DFT results

crystal	symmetry	case	functional	remark	result
HfTiS2Se2	Pm	sheet, 3 layers	rMS-RPBEl	-	ionization potential 5.5 eV
Y3Pt12Ga	P4/mmm	neutral native Pt interstitial (Pt_i), 32-atom supercell, referenced to the pure elements	PET-OMat-S (machine-learned potential)	-	formation energy 3.3 eV
monoclinic ZrO2	P2_1/c	In incorporated on the Zr sublattice (In_Zr), 1-in-16 replacement	r²SCAN	-	lattice constant a 5.185 Å; lattice constant b 5.216 Å; lattice constant c 5.338 Å; mean distance from the doped site to its 7 nearest neighbours 2.224 Å; change in volume per atom 0.531 %
W5Ag2 (110)	C2/m	8.7 Å thick layer	SG4	-	work function 4.5 eV
TiTaCo2 (110)	P4/mmm	4.0 Å thick layer	HSE	-	density of states within about 0.2 eV of the Fermi level 0.752 states/eV per atom
NiO	R-3m	vanadium incorporated on the Ni sublattice, 1-in-26 replacement	r²SCAN	-	net spin moment of the cell 1 μB; largest spin moment on one atom 2.281 μB
Co4PtAl5	P4/mmm	neutral missing Co atom (v_Co) (site 2 of 2), 40-atom supercell, referenced to the pure elements	GGA-PBEsol	-	formation energy 1.4 eV
La6In2Sb	-	(10-10) film, about 8 Å thick (on the ordered crystal's own axes), with Zn for the outermost In	AM05	-	work function 1.9 eV
scheelite-type BaWO4	-	Ge incorporated on the W sublattice (Ge_W), 1-in-4 replacement	TASK	-	net spin moment of the cell 1.998 μB; largest spin moment on one atom 0.575 μB
SrAuBi (11-20)	P6_3mc	4.8 Å thick layer	GGA-PBEsol	-	mean distance to the nearest neighbour 2.869 Å; distance between the film's outermost nuclei 3.068 Å; shortest distance between two atoms 2.784 Å
Ba2Mg4Sn3Sb	P-4m2	-	optB88-vdW	doubtful	density of states within about 0.4 eV of the Fermi level 0.244 states/eV per atom
cubic TaC	-	Cr incorporated on the Ta sublattice (Cr_Ta), 1-in-16 replacement	GGA-PBEsol	-	density of states within about 0.4 eV of the Fermi level 0.352 states/eV per atom; spin polarisation near the Fermi level 7.31 %; largest spin moment on one atom 1.541 μB
Sn2PbMg2Se2Te3	Immm	-	GGA-PBEsol	doubtful: the cell and its end members may not have kept one structure	energy of mixing from Pb3Mg2Se2Te3 and Sn3Mg2Se2Te3 in the Immm structure 1.008 meV/atom
MoSn5	I4/mcm	neutral missing Mo atom (v_Mo), 24-atom supercell, Mo-rich conditions	r2SCAN+D3(BJ)	doubtful	formation energy 1.5 eV
K2TcF6	P-3	Na substituting for K, 1 in 6	OFR2	doubtful: the average over energy may be far from the value at the Fermi level itself, and can even change the other way	density of states within about 0.4 eV of the Fermi level 0.918 states/eV per atom
CoNiSi (001)	Pnma	3.5 Å thick layer	PBEsol+SOC	-	work function 4.5 eV